- Sr₄Au₂N (I4/mmm): HSE06 hybrid DFT electronic density of states near the Fermi level (within about 0.4 eV) 0.384 states/eV per atom
- ordered CaZn₂Ga₁.₅Al₀.₅ (P4̄m2): HSE06 hybrid DFT electronic density of states near the Fermi level (within about 0.4 eV) 0.286 states/eV per atom
- Rb2AgBr3Cl (Amm2), Se substituting for Cl, 25% Se: optB86b-vdW electronic density of states near the Fermi level (within about 0.4 eV) 0.419 states/eV per atom
- Au₂Cu₂SnSb (I4mm): SCAN+rVV10 electronic density of states near the Fermi level (within about 0.4 eV) 0.318 states/eV per atom
- MgRu₂Al₃ (P4/mmm), Cu incorporated on the Mg sublattice, 1 in every 9 substituted: HSE06 hybrid DFT (remark: doubtful) electronic density of states near the Fermi level (within about 0.4 eV) 0.180 states/eV per atom
- AuCuIn (I4mm), Ni incorporated on the Cu sublattice, 1 in every 9 substituted: GGA-PBEsol electronic density of states near the Fermi level (within about 0.4 eV) 0.326 states/eV per atom
- PdPtSn (P6̄2m), Zn incorporated on the Sn sublattice (next to 6 Pd and 3 Pt), 1 in every 9 substituted: HSE12s electronic density of states near the Fermi level (within about 0.4 eV) 0.258 states/eV per atom
- Ta₄W₃ (R3̄m), Nb incorporated on the Ta sublattice (next to 5 Ta and 3 W), 1 in every 16 substituted: mBEEF electronic density of states near the Fermi level (within about 0.4 eV) 0.842 states/eV per atom
- Pd3NiGe4 (Pm), neutral Pd vacancy (site 3 of 3), 32-atom cell: DFT-LDA electronic density of states near the Fermi level (within about 0.4 eV) 0.321 states/eV per atom
- ordered Hf₀.₅Zr₀.₅TaGe (I4mm): r2SCAN meta-GGA electronic density of states near the Fermi level (within about 0.4 eV) 0.439 states/eV per atom
- LaNiP (P6₃/mmc), O incorporated on the P sublattice, 1 in every 12 substituted: HSE06 hybrid DFT electronic density of states near the Fermi level (within about 0.4 eV) 0.268 states/eV per atom
- MgLa₂Zn₄Si₃ (P4̄m2): LDA+SOC electronic density of states near the Fermi level (within about 0.4 eV) 0.354 states/eV per atom